Formula & Symmetry & Case & Functional & Remark & Result & experiment \\
\hline
palladium gallium oxide (PdGaO$_2$) & R$\bar{3}$m & (11$\bar{2}$0) facet, 13.2 Å thin film & DFT-HSE06 & doubtful: it includes the strain energy of another functional's geometry & surface energy per unit area 1.2 J m⁻² & - \\
intermetallic Ba$_2$CuZn & P6$_3$/mmc & cadmium on the copper site, on 1 of 8 sublattice sites & r2SCAN+rVV10 & - & near-Fermi-level density of states (DOS, window half-width ≈ 0.4 eV) 0.859 states/eV per atom & - \\
zinc tantalum oxide (Zn$_3$Ta$_2$O$_8$) & C2/c & hydrogen on the oxygen site (site 3 of 4), on 1 of 16 sublattice sites & MACE-MPA-0+D3(BJ) (machine-learned potential) & - & substitution energy E$_{sub}$ 4.7 eV & - \\
AuAsTe & Pca2$_1$ & nanosheet, 2 layers thick & HSE06+D3 & - & energy of cleavage 0.4 J m⁻² & - \\
intermetallic TaPd$_2$ & Immm & cobalt on the palladium site, on 1 of 18 sublattice sites & DFT-r2SCAN & - & substitution energy E$_{sub}$ 1.2 eV & - \\
HFeO$_2$ & P1 & neutral vacant oxygen site (site 4 of 4), 32 atoms per supercell, pure elements as reference & optB88-vdW & doubtful: it includes the strain energy of another functional's geometry & ΔE$_f$ 3.9 eV & - \\
chalcopyrite copper aluminum selenide & - & tellurium on the aluminum site, on 1 of 8 sublattice sites & AM05 & doubtful: it includes the strain energy of another functional's geometry & substitution energy E$_{sub}$ 3.4 eV & - \\
cubic perovskite barium zirconium oxide & - & titanium on the zirconium site, on 1 of 8 sublattice sites & DFT-r2SCAN & - & a-axis length 4.181 Å; ⟨d⟩ from the doped site to its 6 NNs 2.020 Å; relative change in volume per atom -1.773 % & - \\
sodium chromium fluoride (NaCrF$_6$) & Fm$\bar{3}$m & strontium on the sodium site, on 1 of 4 sublattice sites & DFT (LDA) & doubtful: it includes the strain energy of another functional's geometry & substitution energy E$_{sub}$ -4.7 eV & - \\
Ba$_4$Sn$_3$SiGe$_4$ & P1 & - & PET-OMat-S (machine-learned potential) & - & K$_0$ 37 GPa & - \\
Pb$_2$SeTe & P4/nmm & (100) facet, 8.9 Å thin film & DFT-HSE06 & - & conduction band minimum below the vacuum level 3.5 eV & - \\
(010) Pb4SSeTe2 surface & C2/m & 8.8 Å thick layer & DFT (LDA) & - & theoretical E$_g$ 1.0 eV & - \\
calcium titanium platinum silicide (Ca$_2$TiPt$_3$Si$_4$) & P$\bar{4}$m2 & neutral vacant silicon site (site 1 of 3), cell size N$_{atoms}$ = 40 & DFT-r2SCAN & - & near-Fermi-level density of states (DOS, window half-width ≈ 0.4 eV) 0.458 states/eV per atom & - \\
Nb2MoRu & Fm-3m & neutral Ru vacancy, 32-atom cell & DFT-r2SCAN & - & average outward breathing displacement of the defect's nearest neighbours -0.046 Å; maximum host-atom displacement 0.046 Å & - \\
manganese cobalt telluride (MnCoTe$_2$) & P$\bar{4}$m2 & nanosheet, 3 layers thick & r2SCAN+rVV10 & doubtful & E$_{vac}$ − E$_F$ 4.9 eV & - \\
barium iridium tin germanide (BaIrSnGe) & P4/nmm & (100) facet, 6.3 Å thin film & r2SCAN+D3(BJ) & doubtful & near-Fermi-level density of states (DOS, window half-width ≈ 0.2 eV) 0.512 states/eV per atom & - \\
Li$_2$BF$_5$ & I4$_1$/amd & neutral vacant boron site, cell size N$_{atoms}$ = 32 & PBEsol0 & doubtful: the cell, or its vacuum, may be too small for this result & theoretical widest band gap in the vicinity of the Fermi level 6.799 eV; theoretical HOMO-LUMO gap 0.000 eV; M$_{tot}$ per cell 1 μB; largest local magnetic moment (spin contribution) 0.318 μB & - \\
silicon(IV) oxide & P2$_1$2$_1$2$_1$ & tin on the silicon site (site 1 of 2), doped with 12.5% tin & DFT-HSE06 & - & theoretical widest band gap in the vicinity of the Fermi level 6.139 eV; theoretical HOMO-LUMO gap 6.139 eV & undoped SiO2 (phase not stated): band gap 9.0 eV (300 K) \\
Ti2Te3 & C2/m & (010) surface, 7.5 Å film & DFT-PBEsol & - & near-Fermi-level density of states (DOS, window half-width ≈ 0.2 eV) 0.875 states/eV per atom & - \\
MoPd2 & I4/mmm & In substituting for Pd, 1 in 18 & HISS & - & near-Fermi-level density of states (DOS, window half-width ≈ 0.4 eV) 0.542 states/eV per atom & - \\
NaVO$_2$F$_2$ & P2$_1$ & lead on the sodium site, on 1 of 4 sublattice sites & DFT-r2SCAN & - & M$_{tot}$ per cell 1 μB; largest local magnetic moment (spin contribution) 0.350 μB & - \\
intermetallic MgScRhPt & F$\bar{4}$3m & (110) facet, 6.7 Å thin film & DFT-HSE06 & - & theoretical E$_g$ 0.0 eV & - \\
sodium gold carbide (NaAuC$_2$) & P4/mmm & (110) facet, 13.1 Å thin film & PBEsol+D3 & doubtful: it includes the strain energy of another functional's geometry & surface energy per unit area 0.4 J m⁻² & - \\
calcium magnesium carbide (CaMg$_3$C$_6$) & Pm & - & TASK & - & electron effective mass 0.59 m_0 & - \\
intermetallic Ni$_2$CuAl$_2$ & R3m & - & EAM (force field) & doubtful: it relaxed to a cell whose proportions differ from the given one's by over 8% & lowest q = 0 optical phonon frequency ν$_{opt}$ (minus sign if imaginary) 48.37 cm^-1 & - \\
MgAg3ZnGa & P21/m & neutral Zn-on-Ga antisite, 36-atom cell & HISS & - & near-Fermi-level density of states (DOS, window half-width ≈ 0.4 eV) 0.224 states/eV per atom & - \\
La6GeBi2Te3 & C2/m & - & rev-vdW-DF2 & - & near-Fermi-level density of states (DOS, window half-width ≈ 0.4 eV) 0.353 states/eV per atom & - \\
sodium lithium tungsten oxide (Na$_3$LiWO$_5$) & P$\bar{1}$ & neutral vacant oxygen site (site 4 of 5), cell size N$_{atoms}$ = 40 & DFT-HSE06 & - & theoretical widest band gap in the vicinity of the Fermi level 2.895 eV; theoretical HOMO-LUMO gap 2.201 eV & - \\
CsCa$_2$O$_6$I & R3 & - & HLE16 & - & average electronic part of the relative permittivity 2.876; directionally averaged long-wavelength refractive index 1.696; optical anisotropy Δn (n$_e$ − n$_o$) -0.036 & - \\
cadmium indium oxide (Cd$_3$In$_2$O$_6$) & R3m & - & DFT-HSE06 & - & formation energy per atom -1.3 eV/atom & - \\
intermetallic HfZrAu$_2$ & P4mm & neutral oxygen interstitial defect, 32 atoms per supercell, pure elements as reference & DFT-r2SCAN & doubtful & ΔE$_f$ -5.1 eV & - \\
intermetallic ZrPdIn$_2$ & Cmcm & (001) facet, 6.9 Å thin film & optB88-vdW & - & E$_{vac}$ − E$_F$ 4.3 eV & - \\